Q: What does DFT-r2SCAN give for H-decorated N_Si near the interface of SiO2 on Si(001), interface model 2 (z = 0.8 Å into amorphous SiO2, with z = 0 at interface 1) (remark: one site in one model; includes a wider rearrangement of the stack; its rebonding leaves an atom further out short of a bond; its depth differs with its charge; not checked against measurements)?
A: The defect binding energy (positive if binding is favorable) relative to H_i placed 7.0 Å inside the Si, with the Fermi energy at the VBM of Si is 2.20 eV and the binding energy E_B (reference: H interstitial 7.0 Å into the Si, E_F = (E_C + E_V)/2 in Si, positive means bound) is 2.96 eV.

Task: estimate the optB88-vdW on rev-vdW-DF2 geometries result for an ordered monolayer of the carboxylic acid C7HF5O2 (R-COOH → RCOO* + ½ H2, R = pentafluorophenyl) on bare (110)-oriented NiAl surface (remark: this kind of calculation missed its lab check).
Answer: packing density with the lowest energy per molecule among 2.89, 3.46 and 4.33 4.33 molecules/nm²

Task: estimate the PBE0-D3(BJ)/SMD//B3LYP-D4 result for the aqueous reaction H2O2 + Si(OSiH3)4 → Si(OOH)(OSiH3)3 + SiH3(OH) (undissociated molecules at 1 mol/L in pure water, no explicit solvent) (remark: checked against only a few measurements).
Answer: free-energy change ΔG from reactants to products at 25 °C 35.9 kJ/mol

Q: What does r2SCAN+rVV10 give for cubic rocksalt (B1) Zn0.67Mg0.33O doped with cerium on 4.17% of the cation sites, charge-balanced by vacancies on 4.17% of the cation sites (fully relaxed Zn28Mg16Ce2O48 supercell, one special quasi-random structure) (remark: this method missed its lab check)?
A: The energy relative to the wurtzite-type (B4) structure is -19.6 meV per formula unit.

Task: estimate the r2SCAN on r2SCAN+rVV10 geometries result for a free-standing (111) film of 5 cation layers cut from monoclinic (P21/c) Hf0.5Zr0.5O2 (Hf and Zr in alternate planes, with 1 × (3 O replaced by 2 N) on each face per 49 Å² cell) (remark: not checked against measurements).
Answer: size of the vacuum-level shift from one face to the other 0.04 eV

Q: What does DFT-HSE06 give for a V_As–H complex near the interface of Al2O3 with In-terminated InAs(001) (2.0 Å into the InAs from interface 1, its upper cation-terminated (001) face against Al2O3) (remark: one site in one model; includes a wider rearrangement of the stack; the defect moves or rebonds away from this site; its depth differs with its charge; not checked against measurements)?
A: The detachment energy of hydrogen as a free atom, with the charge state staying at +2 is 1.81 eV, the detachment energy of hydrogen as a free atom, with the charge state staying at 0 is 1.94 eV, the detachment energy of hydrogen as a free atom, with the charge state staying at -1 is 1.75 eV, the energy cost of removing the bound H as a free atom with the Fermi energy at the valence band edge E_v of InAs is 1.42 eV and the binding energy relative to an isolated H atom with the Fermi level at midgap of InAs (positive = bound) is 1.55 eV.

Task: estimate the rev-vdW-DF2 result for an ordered monolayer of the amine C12H27N (R-NH2 → RNH2*, R = dodecyl) on bare Ti(0001) surface (surface density 3.85 molecules per nm², 2 in each cell) (remark: this kind of calculation missed its lab check; r2SCAN+rVV10's magnetism here may be an artefact; without spin, though the layer may be magnetic).
Answer: SAM thickness (uncoated surface's top atom to molecules' top atom, H atoms excluded) 12.6 angstrom

Task: estimate the BEEF-vdW on rescaled rev-vdW-DF2 geometries result for F diffusion into the Pd(111) surface (weakest-bound atom of a 10.1 atoms/nm² F adlayer (6 per supercell), from its preferred adsorption site to its preferred subsurface site in the top 2.15 Å, others still adsorbed) (remark: not checked against measurements; metastable, as a structure with a displaced host atom lies lower; the saddle leads to a state with a displaced host atom; not the effective barrier, as the route passes a lower minimum that would trap the atom).
Answer: energy of the saddle point relative to the starting site, without zero-point energy 0.25 eV

Task: estimate the rev-vdW-DF2 result for the band of the umbrella of CH3 bonded to C (mixed with the bend of CH bonded to two C and Ru; C-C stretch of CH bonded to two C and Ru; one mode per cell) at the reacting site before the step O-H* + O-Ru(EtCp)* → (O)2Ru* + EtCpH (earlier: Ru(EtCp)(dmpd) binds at O-H and loses dmpd as Hdmpd; dmpd = 2,4-dimethylpentadienyl) on amorphous SiO2 with 4.1 OH per nm² (1.5 nm² cell) (remark: not checked against measurements; one small patch, and a learned potential made the glass).
Answer: IR intensity per cell with the field normal to the surface 0.2 km/mol

Q: What does B3LYP-D4/C-PCM give for the reaction intermediate for cleavage of the Ti–O bond in Ti(OH)3-OTi(OH)3 (TiO2 cluster model) by HCl in aqueous solution (3 further explicit waters, etchant at 1 mol/L, its parts already together, a path on which the metal first binds the new group; at this point: with the bond whole and a new group other than water on the metal)?
A: The distance between the central Ti and the leaving O is 1.933 angstrom, the d(Ti–Cl) of the new bond is 2.412 angstrom and the angle between the newly formed bond and the leaving-group bond is 156 degrees.

Task: estimate the DFT-HSE06 result for a Ga–N defect pair (Ga_{In}–N_{O}) in bixbyite In2O3 (energetically preferred configuration in each charge state) (remark: not checked against measurements).
Answer: relaxation volume of the defect with charge -1, electron chemical potential at the VBM -4.8 Å³, defect relaxation volume in charge state -1 at E_F = E_CBM -10.8 Å³, min. slope of formation energy vs. (001) biaxial tensile strain across orientational variants of the defect, q = -1, E_F = VBM 50 meV/%, biaxial strain coefficient of the defect formation energy ((001) plane, tensile positive), highest value over all orientations, charge state -1, Fermi energy at the valence-band edge 56 meV/%, dE_f/dε for uniaxial stress ∥ [110] (ε > 0 in tension, q = -1, E_F = E_VBM, min. over orientations) 7 meV/% and max ∂E_form/∂ε for [110] uniaxial stress, tension positive, maximum taken over orientations, charge state q = -1, ε_F = VBM 27 meV/%

Q: What does r2SCAN on HSE06 geometries give for a Zr-for-Mg substitution in rock-salt MgO (charge 0, spin 1, about D4h symmetry, nucleus: Mg with 6 O at 2.10 to 2.13 Å, 3.0 Å from the atom with the most spin, mean of 8 alike)?
A: The ²⁵Mg quadrupolar coupling constant C_Q is 1.28 MHz and the Voronoi atomic spin population ρ is 0.017 electrons.

Q: What does DD-PBE0 on HSE06 geometries give for a Se–Zn defect pair (Se_{Si}–Zn_{Si}) in c-Si (charge +1, spin 1/2, about Cs symmetry, nucleus: Si with 4 Si at 2.35 to 2.36 Å, 3.8 Å from the atom with the most spin, mean of 2 alike, the lower in isotropic coupling's size of 2 such) (remark: probably depends on the cell's size)?
A: The Voronoi atomic spin population ρ is 0.014 electrons.

Task: estimate the PBEsol on r2SCAN geometries result for vacancy-assisted Ca migration in Au [#225] (on the Au sublattice, in a pair with one Au vacancy) (remark: the same calculation in r2SCAN missed its lab check on differences between solutes).
Answer: activation energy of diffusion with equilibrium vacancies 1.15 eV and activation energy for diffusion with a frozen-in vacancy concentration 0.49 eV

Q: What does DD-RSH-CAM give for Gd on Ge's site in alpha-quartz GeO2 [P3121] (remark: the host's gap may be too wide; this method missed its lab check; 4f levels left out)?
A: The (2+/0) transition level above the valence band is 3.50 eV, the (2+/0) transition level below the conduction band is 4.87 eV, the (0/-) acceptor level above the valence band is 3.76 eV and the (0/-) acceptor level below the conduction band is 4.62 eV.

Q: What does HISS give for a-In-Hf-O (In:Hf = 5:1) containing an H_i defect (mean over sites, E_F = E_CBM, vs. ½H2) (remark: a learned potential made the glass; not checked against measurements; some of its traps are shallow in r2SCAN, and may ionise in a larger cell)?
A: The ΔE_f (charge -1) is 0.37 eV.

Task: estimate the HSE06-D3(BJ) on r2SCAN+rVV10 geometries result for a bilayer of SnSSe (Se-Sn-S from the bottom) on ZrS2 midway between AbC AbC and AbC BcA stacking (sites lettered from the bottom, anions in capitals, strained to a common lattice) (remark: not checked against measurements; sensitive to the layer spacing, which this method didn't relax).
Answer: E_rel (reference: AbC AbC stacking) 29.70 meV per unit cell

Task: estimate the RPBE//rev-vdW-DF2 result for the reaction SiH2I2* → SiHI2* + H* on Si-terminated CoSi2(111) precovered with 5.4 Co per nm² (1.12 nm² cell) (remark: no saddle was found on the path; the top lies below the separated reactants or products).
Answer: height of the proposed path's energy maximum above the individually adsorbed products 0.60 eV and highest energy on the proposed pathway, relative to the vapor-phase reactant -1.66 eV

Task: estimate the DFT-r2SCAN result for a near-interface V_O–H complex for SiO2 on Si0.75Ge0.25(001) pseudomorphically strained to Si (z = 5.6 Å into amorphous SiO2, with z = 0 at interface 1) (remark: one site in one model; the same calculation in HSE06 missed its lab check).
Answer: ε(+1/0) − E_VBM, Si0.75Ge0.25 0.18 eV

Q: What does DFT-r2SCAN give for a Zn atom (bonded to 4 O; 3.90 Å from the defect) at an O vacancy holding one H (charge +1; as H on metal; the missing O was bonded to 2 Ga and 1 Zn; nearest metals Ga at 1.7 Å, Zn at 2.1 Å, Ga at 2.4 Å, Zn at 3.5 Å and Zn at 3.6 Å) in amorphous phase of In-Ga-Zn-O with 1:1:2 cation stoichiometry (remark: not checked against measurements; a learned potential made the glass; without the cell's charged background, about 0.2 eV higher per unit of positive charge; with the core hole its sign may differ)?
A: The initial-state contribution to the Zn 1s binding energy shift from the average over Zn atoms in the defect-free film is -0.39 eV and the initial-state Zn 1s core-level binding energy shift relative to the same atom in the defect-free structure is 0.17 eV.

Task: estimate the HSE06 on r2SCAN geometries result for an O atom (bonded to 3 Ga; 2.41 Å from the defect) at an O vacancy with one H 2.6 Å away (charge -1; as H on metal; the missing O was bonded to 4 Ga; the metals nearest to the vacant site are Ga at 1.5 Å, Ga at 1.8 Å, Ga at 2.3 Å, Ga at 2.3 Å and Ga at 3.3 Å) in Ga2O3 with an amorphous structure (remark: such values missed their lab check; a learned potential made the glass; metals trap two of the electrons).
Answer: ¹⁷O QCC (C_Q) 5.75 MHz

Q: What does DFT-HSE06 give for a vanadium-for-Y substitution in bixbyite Y2O3 (Y site with 6 O ligands, mean bond length 2.28 Å, net spin moment 0 μB when the charge is +2 and 1 μB when it is +1) (remark: such barriers missed their lab check, and real ones can be far lower)?
A: The Marcus activation energy for electron capture by the defect in charge state +2 is 0.98 eV.

Q: What does DFT-r2SCAN give for Ru at the coincidence interface of Mo(110) with N-terminated wurtzite AlN(000-1) (substituting on the most open Mo site, one solute atom per 0.84 nm², matched at 6:5 surface cells, rotated by 19.5°, AlN strained by 1.4% and -0.6%) (remark: not checked against measurements; an idealized interface, with no sites tried inside the AlN)?
A: The solute binding energy relative to a substitutional site in bulk Mo, negative if bound is -0.12 eV.

Task: estimate the harmonic transition-state theory on optB88-vdW//rev-vdW-DF2 result for (CH3)2NNH2* → CH3N(CH2)NH2* + H* on Mo(110) already carrying 5.3 × 10¹⁴ Br adatoms/cm² (supercell area of 1.12 nm²) (remark: the same calculation in rev-vdW-DF2 missed its lab check on clean surfaces' barriers; any barrier to entering the layer is left out; may be too fast, as any rise to the separated fragments isn't counted).
Answer: log10 of the probability of reaction per impinging gas molecule at 300 °C, provided the layer does not block it -0.3

Q: What does HISS give for interstitial H near the interface of SiO2 on the polar faces of Al0.25Ga0.75N (SiO2 on N-face Al0.25Ga0.75N(000-1), interface 2, 2.6 Å deep in the Al0.25Ga0.75N, 1 N neighbours for q = +1, 3 Al for q = -1) (remark: one site in one model; a metastable level in HSE06; the H stays a proton, with its electrons on the stack's own atoms; its depth differs with its charge; the same calculation in HSE06 missed its lab check)?
A: The ε(0/-1) − E_VBM, Al0.25Ga0.75N is 2.76 eV.

Task: estimate the rev-vdW-DF2 result for the band of the antisymmetric C-H stretch of CH3 bonded to N (the lower in wavenumber of 2 such; 2 modes per cell) at the reacting site before the step N-Hf(NH2)(NEtMe)2* + NH3 → N-Hf(NH2)2(NEtMe)* + HNEtMe (earlier: Hf(NEtMe)4 binds at N-H and loses NEtMe as HNEtMe, then NH3 replaces the grafted group's NEtMe with NH2, releasing HNEtMe) on β-Si3N4(0001) covered with NH2 (6.0 nm⁻²) and NH (6.0 nm⁻²) (1.5 nm² surface cell).
Answer: ⟨d⟩ of the stretching bonds 1.112 angstrom

Q: What does r2SCAN with semicore states give for an O atom (bonded to 2 In and 1 Zn at 1.92 to 2.25 Å) in amorphous indium-zinc oxide (1:1 In:Zn) (quenched, defect-free, sample ID 7) (remark: such values missed their lab check; a learned potential made the glass; the sign means little, as η is near 1)?
A: The ¹⁷O QCC (C_Q) is -4.35 MHz.

Q: What does B2GP-PLYP-D3(BJ)//ωB97X-D3(BJ) give for the gas-phase dissociation MgCp(OtBu) → Mg(OtBu) + Cp (remark: not checked against measurements)?
A: The bond strength (BDE, 0 K) is 3.54 eV.

Task: estimate the PBEsol on HSE06 geometries result for an Al–Si defect pair (Al_{Si}–Si_{Hf}) in zircon-type HfSiO4 (charge 0, spin 1/2, about C1 symmetry, nucleus: Si with 4 O at 1.57 to 1.64 Å, 2.77 Å from the atom with the most spin) (remark: a lower, rearranged state exists; the isotropic part lacks core polarization).
Answer: ²⁹Si isotropic hyperfine coupling constant 14.6 MHz and ²⁹Si anisotropic hyperfine parameter b (with A∥ = a + 2b) 0.69 MHz

Task: estimate the HSE06 ΔSCF result for a C atom (bonded to 1 C at 1.55 Å and 3 Si at 1.93 to 1.96 Å; bonded to the added C; 1.1 Å into the 4H-SiC from the interface) at interstitial C (charge 0; 0.9 Å into the 4H-SiC from the interface) in a stack of SiO2 film on (1-100)-oriented 4H-SiC (remark: atoms' shifts narrowly missed their lab check; one small model of the interface; includes a wider rearrangement of the stack; atoms move off their sites).
Answer: C 1s core-level shift (CLS) referenced to the average binding energy inside the 4H-SiC with the defect absent 1.01 eV

Q: What does DFT-r2SCAN give for an O atom (bonded to 4 In; 2.74 Å from the defect) at an O vacancy with one H 3.5 Å away (charge -1; as H on metal; the missing O was bonded to 2 In and 1 Ga; the metals nearest to the vacant site are In at 1.7 Å, In at 1.8 Å, In at 2.1 Å, In at 3.0 Å and In at 3.6 Å) in amorphous phase of In-Ga-Zn-O with 4:1:1 cation stoichiometry (remark: not checked against measurements; a learned potential made the glass; it may ionize in a larger cell; metals trap two of the electrons, and in HSE06 such forms are almost never as stable as charge +1; without the cell's charged background, about 0.2 eV higher per unit of positive charge; with the core hole its sign may differ)?
A: The initial-state contribution to the O 1s binding energy shift from the average over O atoms in the defect-free film is 0.29 eV and the initial-state O 1s core-level binding energy shift relative to the same atom in the defect-free structure is -0.02 eV.

Task: estimate the LAK on r2SCAN geometries result for an In atom (neighbours O at 2.07, 2.08, 2.23, 2.23, 2.29 and 2.32 Å; nearest metal Ga at 3.00 Å; 2.61 Å from the defect) at interstitial H (charge +1; as a hydroxyl; nearest metals Ga at 2.5 Å, In at 2.6 Å, In at 2.6 Å, In at 2.8 Å and Zn at 3.2 Å) in amorphous phase of In-Ga-Zn-O with 2:3:1 cation stoichiometry (remark: such values missed their lab check, which had only other elements; a learned potential made the glass; includes a lasting rearrangement of the glass).
Answer: ¹¹⁵In NMR quadrupolar coupling parameter C_Q -310 MHz and quadrupolar asymmetry parameter η_Q 0.23